Crystal & Space group & Method & Result \\
\hline
Ag3PS4 & No. 31 & r2SCAN meta-GGA & nearest neighbours (P–S) 2.05 Å; nearest neighbours (Ag–S) 2.52 Å \\
MgZn7Se8 & F-43m & r2SCAN meta-GGA & nearest neighbours (Zn–Se) 2.45 Å; nearest neighbours (Mg–Se) 2.53 Å \\
silver hollandite (AgMn4O8) & - & r2SCAN meta-GGA & nearest neighbours (Mn–O) 1.86 Å; nearest neighbours (Ag–O) 2.42 Å \\
BrClHPu & No. 160 & r2SCAN+rVV10 & nearest neighbours (Pu–H) 2.26 Å; nearest neighbours (Pu–Cl) 2.85 Å; nearest neighbours (H–Br) 2.96 Å \\
Au2Ba3 & No. 166 & r2SCAN+rVV10 & nearest neighbours (Ba–Au) 3.23 Å \\
C4H6DyFO6 & No. 12 & r2SCAN+rVV10 & nearest neighbours (H–O) 0.98 Å; nearest neighbours (H–C) 1.09 Å; nearest neighbours (C–O) 1.25 Å; nearest neighbours (Dy–F) 2.22 Å \\
Cl2H6MgN2 & No. 12 & r2SCAN+rVV10 & nearest neighbours (N–H) 1.02 Å; nearest neighbours (Mg–N) 2.14 Å; nearest neighbours (H–Cl) 2.48 Å \\
Ba3Ga4O9 & No. 2 & r2SCAN meta-GGA & nearest neighbours (Ga–O) 1.80 Å; nearest neighbours (Ba–O) 2.50 Å \\
Cu2MgO3 & No. 59 & r2SCAN meta-GGA & nearest neighbours (Cu–O) 1.91 Å; nearest neighbours (Mg–O) 2.02 Å \\
CaSi2O5 & P-1 & r2SCAN meta-GGA & nearest neighbours (Si–O) 1.60 Å; nearest neighbours (Ca–O) 2.30 Å \\
olivine Co2O4Si & - & r2SCAN+U & nearest neighbours (Si–O) 1.62 Å; nearest neighbours (Co–O) 2.05 Å \\
ZrNb3C4 & R-3m & r2SCAN meta-GGA & nearest neighbours (Nb–C) 2.25 Å; nearest neighbours (Zr–C) 2.32 Å \\
hexagonal GdInO3 & - & r2SCAN meta-GGA & nearest neighbours (In–O) 2.09 Å; nearest neighbours (Gd–O) 2.31 Å \\
GeN4SiZn2 & No. 82 & r2SCAN meta-GGA & nearest neighbours (Si–N) 1.75 Å; nearest neighbours (Ge–N) 1.86 Å; nearest neighbours (Zn–N) 2.03 Å \\
Bi6O12Zr & No. 148 & r2SCAN meta-GGA & nearest neighbours (Zr–O) 2.10 Å; nearest neighbours (Bi–O) 2.16 Å \\
Cr2O4Sr & No. 59 & r2SCAN+U & nearest neighbours (Cr–O) 1.96 Å; nearest neighbours (Sr–O) 2.41 Å \\